At the DFT (PBEsol) level, Mo2WNb2 in C2/m, monoclinic shows an a-axis length of 13.14 Å, a b-axis length of 4.489 Å, a c-axis lattice parameter of 2.768 Å, a mass per unit volume of 11.54 g cm⁻³, a nearest-neighbor distance averaged over all atoms of 2.719 Å and a conventional unit-cell parameter β of 98.09 degrees. At the DFT (PBE) level, Hg substituting for Li (site 1 of 2) in Li2TaNbO6 in R3 (1 in 8) shows an a-axis length of 5.292 Å, a c-axis lattice parameter of 13.95 Å, an avg. dopant–NN distance (6 neighbors) of 2.516 Å and a volume change per atom of 3.951 %. According to DFT (PBEsol), a Bi-on-Ti substitution in manganese(II) titanate in R3c, rhombohedral (1-in-8 replacement) has an a-axis length of 5.146 Å, a c-axis lattice parameter of 14.02 Å, an avg. dopant–NN distance (6 neighbors) of 2.302 Å and a volume change per atom of 3.104 %. According to DFT (PBEsol), SnPb3 in C2/m, monoclinic (remark: doubtful: the k-mesh, or the interpolation on it, may be too coarse) has an a-axis length of 5.942 Å, a b-axis length of 3.538 Å, a c-axis lattice parameter of 11.39 Å, a nearest-neighbor distance averaged over all atoms of 3.368 Å and a conventional unit-cell parameter β of 102.7 degrees.